DFT results

At the r²SCAN+rVV10 level, a loss peak (mostly the O-H stretch of weakly hydrogen-bonded OH bonded to Si; the higher in wavenumber of 2 such) in the infrared difference spectrum (after less before, reacting groups only, field normal to the surface, 20 cm-1 line width) of the step O-H* + O-HfCl3* → (O)2HfCl2* + HCl (earlier: HfCl4 binds at O-H and loses Cl as HCl) on a-SiO$_{2}$ surface at a coverage of 4.1 OH/nm² (1.5 nm² per periodic cell) (remark: such values missed their lab check in r2SCAN+rVV10; one small patch, and a learned potential made the glass; the product may have lower forms) shows a harmonic vibrational frequency of 3750 cm⁻¹. According to r2SCAN meta-GGA, interstitial C next to interstitial H in diamond cubic Si [Fd-3m] (charge -1, C1 symmetry, local vibrational mode: the 6th highest of 6) has a harmonic frequency of 554 cm⁻¹ and a harmonic vibrational wavenumber after ¹²C → ¹³C isotopic substitution of the defect's C of 551 cm⁻¹.